Calculated properties

Calculations on Zr5Pb3P (space group P6_3/mcm) with PBEsol, at 300 K with vibrations yield a V(300 K) from PBEsol including phonons of 21.46 A^3/atom.
With r²SCAN+rVV10 with independent particles and G0W0's gap, we obtain for InHfBr3F2 (space group Cm) an ion-clamped dielectric constant within the independent-particle approximation (IPA) of 3.53.
With r²SCAN+rVV10, we obtain for ScTiNCl2 (space group P3m1) an E_f of -2.13 eV/atom.
With r2SCAN, we obtain for Ba4AgPbP (space group I2_12_12_1) a magnetic moment per atom of 0.00 μB/atom.
With r2SCAN, we obtain for LaPd3S4 (space group Pm-3n) a mean linear thermal expansion coefficient at 300 K within the full quasi-harmonic approximation (r2SCAN) of 9.0 ppm/°C and a proportion of the positive part of the thermal expansion coefficient α at 300 K cancelled by phonons with Grüneisen parameter γ < 0, from the r2SCAN functional of 1 %.
With r²SCAN, quasi-harmonic to first order, we obtain for PrNi5 (space group P6/mmm) an αV/3 at 300 K (r2SCAN) of 11.1 ppm/°C, an average linear thermal expansion coefficient from 300 to 1000 K calculated with r2SCAN of 11.8 ppm/°C, a Grüneisen γ (300 K, r²SCAN) of 1.72 and an isochoric temperature derivative of pressure at 300 K from r2SCAN of 4.93 MPa/K.
With crystal optics for second-harmonic generation (r²SCAN+rVV10's bands, shifted to HSE06's gap), we obtain for BeCO3·H2O (space group P1) (wavelength: 1064) a 1064 nm birefringence of 0.153 and a shortest phase-matched second-harmonic wavelength of 169 nm.
Calculations on NaTaXe2Cl6 (space group Fm-3m) with r²SCAN+rVV10 yield a magnetic moment per atom of 0.00 μB/atom.